[PET-OMAD-S (machine-learned potential)] Ga2PN (No. 115): volume = 15.4 Å3/atom